When YScInN3 [I4mm] is calculated with DFT-LDA (remark: doubtful), the conduction-band effective mass is 0.26 m_0. When ordered Mg<sub>2</sub>Ge<sub>0.5</sub>Si<sub>0.5</sub>O<sub>4</sub> [#156] (uniaxial [0001] strain of -0.8%) is calculated with WC, the conduction-band effective mass is 0.41 m_0. We ran PBE+D3 on ordered In<sub>0.5</sub>GaAl<sub>0.5</sub>O<sub>3</sub> [#146] (ε<sub>biax</sub> = -4.5% in the (0001) plane, all other strains zero) and found that its conduction-band effective mass is 0.30 m_0. When CdMnTe<sub>2</sub> [#8] is calculated with GGA-PBEsol, the conduction-band effective mass is 1.24 m_0.